crystal	space group	functional	result
monoclinic ZnY4Se2	No. 12	r2SCAN+rVV10	interband ε2 (3 eV) 5.8; interband ε2 (5 eV) 7.1
cubic PtMgBa2O6	No. 225	r2SCAN meta-GGA	interband ε2 (0.5 eV) 4.3; interband ε2 (0.75 eV) 3.2; interband ε2 (1 eV) 6.3; interband ε2 (1.25 eV) 4.2; interband ε2 (1.5 eV) 7.0; interband ε2 (2 eV) 2.2
tetragonal Co5Si	No. 123	r2SCAN meta-GGA	interband ε2 (0.5 eV) 58; interband ε2 (0.75 eV) 54; interband ε2 (1 eV) 36; interband ε2 (1.25 eV) 30; interband ε2 (1.5 eV) 28; interband ε2 (2 eV) 20
hexagonal Bi2RuSc6	No. 189	r2SCAN meta-GGA	interband ε2 (0.5 eV) 47; interband ε2 (0.75 eV) 40; interband ε2 (1 eV) 32; interband ε2 (1.25 eV) 25; interband ε2 (1.5 eV) 18; interband ε2 (2 eV) 10
orthorhombic IrMg4La	No. 51	r2SCAN meta-GGA	interband ε2 (0.5 eV) 76; interband ε2 (0.75 eV) 53; interband ε2 (1 eV) 38; interband ε2 (1.25 eV) 31; interband ε2 (1.5 eV) 22; interband ε2 (2 eV) 13
La5GeTe4	I4/m	r2SCAN+rVV10	interband ε2 (0.5 eV) 7.4; interband ε2 (0.75 eV) 2.3; interband ε2 (1 eV) 1.5; interband ε2 (1.25 eV) 1.3; interband ε2 (1.5 eV) 3.8; interband ε2 (2 eV) 5.6
Fe5NiSi2	P-4m2	r2SCAN meta-GGA	interband ε2 (3 eV) 12; interband ε2 (5 eV) 7.3
Sr2Au3Ga4Si	P-4m2	r2SCAN meta-GGA	interband ε2 (0.5 eV) 61; interband ε2 (0.75 eV) 62; interband ε2 (1 eV) 39; interband ε2 (1.25 eV) 31; interband ε2 (1.5 eV) 23; interband ε2 (2 eV) 14
Y5IrAg4	P4/mmm	r2SCAN meta-GGA	interband ε2 (3 eV) 6.5; interband ε2 (5 eV) 7.4
PrNi2Ge2	I4/mmm	r2SCAN meta-GGA	interband ε2 (0.5 eV) 54; interband ε2 (0.75 eV) 26; interband ε2 (1 eV) 15; interband ε2 (1.25 eV) 11; interband ε2 (1.5 eV) 10; interband ε2 (2 eV) 9.2
ZrTi2Ga	P4/mmm	r2SCAN meta-GGA	interband ε2 (3 eV) 13; interband ε2 (5 eV) 8.6
cubic ordered YSe0.25S0.75	No. 221	r2SCAN meta-GGA	interband ε2 (0.5 eV) 5.3; interband ε2 (0.75 eV) 2.2; interband ε2 (1 eV) 1.5; interband ε2 (1.25 eV) 1.4; interband ε2 (1.5 eV) 1.2; interband ε2 (2 eV) 1.1
Zr4Cu2C	Fd-3m	r2SCAN meta-GGA	interband ε2 (0.5 eV) 78; interband ε2 (0.75 eV) 49; interband ε2 (1 eV) 32; interband ε2 (1.25 eV) 26; interband ε2 (1.5 eV) 21; interband ε2 (2 eV) 18
orthorhombic Pb3Cd3Y2	No. 47	r2SCAN meta-GGA	interband ε2 (0.5 eV) 110; interband ε2 (0.75 eV) 64; interband ε2 (1 eV) 40; interband ε2 (1.25 eV) 33; interband ε2 (1.5 eV) 25; interband ε2 (2 eV) 18
rhombohedral SnGa6In8	No. 148	r2SCAN meta-GGA	interband ε2 (0.5 eV) 214; interband ε2 (0.75 eV) 134; interband ε2 (1 eV) 95; interband ε2 (1.25 eV) 64; interband ε2 (1.5 eV) 47; interband ε2 (2 eV) 23
NpIr2	Fd-3m	r2SCAN meta-GGA	interband ε2 (0.5 eV) 96; interband ε2 (0.75 eV) 73; interband ε2 (1 eV) 53; interband ε2 (1.25 eV) 46; interband ε2 (1.5 eV) 38; interband ε2 (2 eV) 33
orthorhombic Ir5Hf3	No. 65	r2SCAN meta-GGA	interband ε2 (3 eV) 20; interband ε2 (5 eV) 14
tetragonal RhZr8	No. 139	r2SCAN meta-GGA	interband ε2 (3 eV) 13; interband ε2 (5 eV) 9.5
MoIr2	Pnma	r2SCAN meta-GGA	interband ε2 (3 eV) 36; interband ε2 (5 eV) 14
CoIr3	R-3m	r2SCAN meta-GGA	interband ε2 (3 eV) 19; interband ε2 (5 eV) 7.0
tetragonal AlMn2Hf3	No. 123	r2SCAN meta-GGA	interband ε2 (3 eV) 27; interband ε2 (5 eV) 10
orthorhombic AuCu2Ge	No. 62	r2SCAN meta-GGA	interband ε2 (0.5 eV) 101; interband ε2 (0.75 eV) 68; interband ε2 (1 eV) 47; interband ε2 (1.25 eV) 37; interband ε2 (1.5 eV) 27; interband ε2 (2 eV) 20
Ba2PtGaAl2	P4mm	r2SCAN meta-GGA	interband ε2 (3 eV) 9.5; interband ε2 (5 eV) 4.9
cubic Cr3MoN	No. 221	r2SCAN meta-GGA	interband ε2 (0.5 eV) 119; interband ε2 (0.75 eV) 67; interband ε2 (1 eV) 66; interband ε2 (1.25 eV) 53; interband ε2 (1.5 eV) 42; interband ε2 (2 eV) 28
orthorhombic ZnCo3Mn2	No. 65	r2SCAN meta-GGA	interband ε2 (3 eV) 20; interband ε2 (5 eV) 7.7
AuZnSb2	Cm	r2SCAN meta-GGA	interband ε2 (3 eV) 17; interband ε2 (5 eV) 6.3
tetragonal AgMg8	No. 139	r2SCAN meta-GGA	interband ε2 (3 eV) 2.5; interband ε2 (5 eV) 0.53
orthorhombic Zn8Cu3Sc3	No. 71	r2SCAN meta-GGA	interband ε2 (0.5 eV) 87; interband ε2 (0.75 eV) 56; interband ε2 (1 eV) 47; interband ε2 (1.25 eV) 37; interband ε2 (1.5 eV) 24; interband ε2 (2 eV) 14
rhombohedral Ni2Sr2Si	No. 166	r2SCAN+rVV10	interband ε2 (0.5 eV) 22; interband ε2 (0.75 eV) 11; interband ε2 (1 eV) 16; interband ε2 (1.25 eV) 16; interband ε2 (1.5 eV) 8.8; interband ε2 (2 eV) 6.8
tetragonal Ir4Ta3Ti	No. 123	r2SCAN meta-GGA	interband ε2 (0.5 eV) 78; interband ε2 (0.75 eV) 37; interband ε2 (1 eV) 16; interband ε2 (1.25 eV) 8.9; interband ε2 (1.5 eV) 9.2; interband ε2 (2 eV) 18
hexagonal AlCu5	No. 189	r2SCAN meta-GGA	interband ε2 (0.5 eV) 25; interband ε2 (0.75 eV) 17; interband ε2 (1 eV) 27; interband ε2 (1.25 eV) 31; interband ε2 (1.5 eV) 26; interband ε2 (2 eV) 7.9
cubic ordered Hf0.5Zr0.5Ni2	No. 216	r2SCAN meta-GGA	interband ε2 (0.5 eV) 67; interband ε2 (0.75 eV) 50; interband ε2 (1 eV) 48; interband ε2 (1.25 eV) 54; interband ε2 (1.5 eV) 61; interband ε2 (2 eV) 26